Computed values

Ta2Pd18InGa3 [I4/mmm]; MACE-MPA-0 (machine-learned potential); G_H 67.04 GPa; Young's modulus (Voigt–Reuss–Hill average) 177.6 GPa; C11 278.0 GPa; C12 95.47 GPa; C13 135.6 GPa; C33 232.4 GPa
LiFeSn2O6 [C2/c]; PBEsol (remark: not the ground state); G_H 38.37 GPa; Young's modulus (Voigt–Reuss–Hill average) 103.3 GPa; highest spin moment of any atom 3.877 Bohr magnetons; VRH Poisson's ratio 0.346; longitudinal wave speed c_L in a polycrystal 5.482 km s⁻¹; isotropic aggregate V_S 2.657 km s⁻¹
Sc2Co3Ga [P63/mmc]; PET-OMat-S (machine-learned potential) (remark: doubtful: it relaxed to a cell whose proportions differ from the given one's by over 8%); G_H 42.27 GPa; Young's modulus (Voigt–Reuss–Hill average) 114.0 GPa; C11 203.1 GPa; C12 91.86 GPa; C13 90.53 GPa; C33 179.1 GPa
CaB2SiO6 [R-3]; MACE-MPA-0+D3(BJ) (machine-learned potential); G_H 83.61 GPa; Young's modulus (Voigt–Reuss–Hill average) 211.8 GPa; C11 385.0 GPa; C12 97.22 GPa; C13 80.33 GPa; C33 175.7 GPa
Cu7Al3 [C2/m]; EAM (force field); G_H 56.04 GPa; Young's modulus (Voigt–Reuss–Hill average) 149.7 GPa; VRH Poisson's ratio 0.336; longitudinal wave speed c_L in a polycrystal 5.632 km s⁻¹; isotropic aggregate V_S 2.799 km s⁻¹; Debye temperature from elastic constants 406.1 K
Ni8Pd2AlGa5 [I4/mmm]; PET-OMat-S (machine-learned potential); G_H 59.92 GPa; Young's modulus (Voigt–Reuss–Hill average) 159.9 GPa; maximum zone-centre phonon frequency ω_max of the modelled cell 348.9 cm⁻¹; energy relative to the composition-weighted average of Ni4PdAl3 and Ni4PdGa3 in their P4/mmm forms -2.623 meV per atom; VRH Poisson's ratio 0.335; longitudinal wave speed c_L in a polycrystal 5.228 km s⁻¹
TaTi5WCo5 [Imm2]; MACE-MPA-0 (machine-learned potential); G_H 54.38 GPa; Young's modulus (Voigt–Reuss–Hill average) 148.6 GPa; maximum zone-centre phonon frequency ω_max of the modelled cell 288.1 cm⁻¹; energy relative to the composition-weighted average of Ti6WCo5 and Ta6WCo5 in their Immm forms 1.685 meV per atom; VRH Poisson's ratio 0.366; longitudinal wave speed c_L in a polycrystal 5.364 km s⁻¹
SrIr2Si2 [I4/mmm]; PET-OMat-S (machine-learned potential); G_H 80.98 GPa; Young's modulus (Voigt–Reuss–Hill average) 193.3 GPa; C11 263.5 GPa; C12 96.03 GPa; C13 55.03 GPa; C33 110.5 GPa
WTa2Nb4 [C2/m]; PET-MAD-S 1.6 (machine-learned potential); G_H 30.54 GPa; Young's modulus (Voigt–Reuss–Hill average) 84.79 GPa; maximum zone-centre phonon frequency ω_max of the modelled cell 181.3 cm⁻¹; energy relative to the composition-weighted average of WNb6 and WTa6 in their C2/m forms -3.813 meV per atom; VRH Poisson's ratio 0.389; longitudinal wave speed c_L in a polycrystal 3.702 km s⁻¹
Li4Si2Se5S [Cm]; r2SCAN; G_H 14.83 GPa; Young's modulus (Voigt–Reuss–Hill average) 38.75 GPa; maximum zone-centre phonon frequency ω_max of the modelled cell 478.9 cm⁻¹; energy relative to the composition-weighted average of Li2SiS3 and Li2SiSe3 in their Cmc21 forms 6.364 meV per atom; VRH Poisson's ratio 0.307; longitudinal wave speed c_L in a polycrystal 4.119 km s⁻¹
zinc indium selenide [P3m1]; PET-OMat-S+D3(BJ) (machine-learned potential); G_H 14.96 GPa; Young's modulus (Voigt–Reuss–Hill average) 40.10 GPa; C11 76.72 GPa; C12 34.35 GPa; C13 24.10 GPa; C33 62.32 GPa
Cs2AuAs [Cmcm]; PBEsol; G_H 6.15 GPa; Young's modulus (Voigt–Reuss–Hill average) 16.53 GPa; VRH Poisson's ratio 0.344; longitudinal wave speed c_L in a polycrystal 2.013 km s⁻¹; isotropic aggregate V_S 0.981 km s⁻¹; Debye temperature from elastic constants 100.4 K
Ca3Pd4Sn2 [C2/m]; SevenNet-l3i5 (machine-learned potential); G_H 21.16 GPa; Young's modulus (Voigt–Reuss–Hill average) 57.07 GPa; VRH Poisson's ratio 0.349; longitudinal wave speed c_L in a polycrystal 3.817 km s⁻¹; isotropic aggregate V_S 1.839 km s⁻¹; Debye temperature from elastic constants 216.1 K
LaScTiIr2 [I-4m2]; MACE-MPA-0 (machine-learned potential); G_H 22.09 GPa; Young's modulus (Voigt–Reuss–Hill average) 62.15 GPa; C11 142.8 GPa; C12 88.45 GPa; C13 97.25 GPa; C33 146.3 GPa
Au4ZnCdSi2Se8 [Pm]; PET-OMat-S+D3(BJ) (machine-learned potential); G_H 8.51 GPa; Young's modulus (Voigt–Reuss–Hill average) 23.73 GPa; maximum zone-centre phonon frequency ω_max of the modelled cell 416.1 cm⁻¹; energy relative to the composition-weighted average of Au2CdSiSe4 and Au2ZnSiSe4 in their Pmn21 forms 1.688 meV per atom; VRH Poisson's ratio 0.395; longitudinal wave speed c_L in a polycrystal 2.617 km s⁻¹
CaVCrB6 [Imm2]; MACE-MPA-0 (machine-learned potential); G_H 155.5 GPa; Young's modulus (Voigt–Reuss–Hill average) 376.0 GPa; maximum zone-centre phonon frequency ω_max of the modelled cell 833.1 cm⁻¹; energy relative to the composition-weighted average of CaCr2B6 and CaV2B6 in their Immm forms -2.587 meV per atom; VRH Poisson's ratio 0.209; longitudinal wave speed c_L in a polycrystal 10.22 km s⁻¹
UNi4Pt [R3m]; MACE-MPA-0 (machine-learned potential); G_H 67.94 GPa; Young's modulus (Voigt–Reuss–Hill average) 180.4 GPa; maximum zone-centre phonon frequency ω_max of the modelled cell 315.1 cm⁻¹; energy relative to the composition-weighted average of UPt5 and UNi5 in their F-43m forms -3.439 meV per atom; VRH Poisson's ratio 0.328; longitudinal wave speed c_L in a polycrystal 4.526 km s⁻¹
CaOCl [C2/m]; rVV10; G_H 14.89 GPa; Young's modulus (Voigt–Reuss–Hill average) 38.66 GPa; VRH Poisson's ratio 0.298
Sc10SbAs7Se2 [Pm]; PET-OMAD-S (machine-learned potential); G_H 52.13 GPa; Young's modulus (Voigt–Reuss–Hill average) 129.7 GPa; maximum zone-centre phonon frequency ω_max of the modelled cell 306.3 cm⁻¹; energy relative to the composition-weighted average of Sc5Sb4Se and Sc5As4Se in their I4/m forms 12.13 meV per atom; VRH Poisson's ratio 0.244; longitudinal wave speed c_L in a polycrystal 5.475 km s⁻¹
Sr2Ni2SnGe3 [Cm]; SevenNet-0 (machine-learned potential); G_H 18.22 GPa; Young's modulus (Voigt–Reuss–Hill average) 49.98 GPa; maximum zone-centre phonon frequency ω_max of the modelled cell 225.1 cm⁻¹; VRH Poisson's ratio 0.372; longitudinal wave speed c_L in a polycrystal 3.822 km s⁻¹; isotropic aggregate V_S 1.728 km s⁻¹
CaMgIn [P-62m]; PET-OMAD-S (machine-learned potential); G_H 16.30 GPa; Young's modulus (Voigt–Reuss–Hill average) 42.44 GPa; C11 56.07 GPa; C12 17.15 GPa; C13 33.44 GPa; C33 41.07 GPa
indium monosulfide [C2/m]; BEEF-vdW; G_H 11.27 GPa; Young's modulus (Voigt–Reuss–Hill average) 28.49 GPa; VRH Poisson's ratio 0.264
Ti2TaGe2 [P4/mbm]; PET-OMAD-S (machine-learned potential); G_H 90.42 GPa; Young's modulus (Voigt–Reuss–Hill average) 226.3 GPa; C11 289.1 GPa; C12 108.8 GPa; C13 94.72 GPa; C33 210.9 GPa
Cs4BeP2 [R-3m]; PET-MAD-S 1.6 (machine-learned potential); G_H 4.20 GPa; Young's modulus (Voigt–Reuss–Hill average) 11.55 GPa; C11 20.86 GPa; C12 14.44 GPa; C13 9.62 GPa; C33 28.83 GPa